With r2SCAN+U shifted to the HSE06 gap, we obtain for La4Ti5Si4O22 [C2/m, #12] a calculated energy difference ΔE (absorption onset minus band gap) of 0.10 eV, a photon energy at which the direct absorption coefficient reaches 10 μm⁻¹ of 1.25 eV, a direct optical absorption coefficient α at λ = 589 nm of 5.4 per μm and an ideal PCE at 0.5 μm absorber thickness (direct transitions only) of 29.3 %.